First-principles data

compound & theory & remark & electron barrier [eV] & hole barrier [eV] \\
\hline
HfSi(110) [Pnma] contact on ScNiBi(110) [F$\bar{4}$3m] & r2SCAN+rVV10 with HSE06 band edges & this method failed a lab check: a barrier's change between two metals on one substrate & 0.258 & -0.0539 \\